Zr2Pd3Ag (space group #99) by rev-vdW-DF2 (remark: doubtful: it includes the strain energy of another functional's geometry) => formation energy -0.7 eV per atom
ordered Sc0.75Ga0.25N (space group #65) by DFT-PBEsol (remark: without LO-TO splitting) => highest zone-center phonon frequency 663 cm⁻¹